First-principles data

neutral complex [Hf(C₉H₆NO)(OH)₃(H₂O)] in water, octahedral, singlet, ligand bound by 1 phenolic O and 1 ring N; ligand, in any protonation state: 8-hydroxyquinolinate by ωB97M-V/SMD//B3LYP-D4 with 12 explicit outer waters => combined IAO charge of all outer-sphere H2O molecules -0.11 e
monoclinic ZrO2 (space group P21/c), Fe on Zr's site, net spin 5 μB at charge -1 and 4 μB at charge -2 by HISS (remark: such values missed their lab check) => vertical luminescence energy for conduction-band electron capture, initial defect charge -1 1.39 eV, optical ionization energy (vertical) for electron detrapping from charge -2 3.47 eV